According to scalar-relativistic LDA, an isolated pair of neutral P and Sr atoms (lowest electronic state found, relative to the separate atoms) (remark: not checked against measurements) has a V(r = 1.1 Å) of 77.09 eV, a V(r = 1.2 Å) of 50.17 eV, a V(r = 1.3 Å) of 32.59 eV, a V(r = 1.4 Å) of 21.20 eV, a V(r = 1.5 Å) of 13.82 eV and a V(r = 1.6 Å) of 8.990 eV.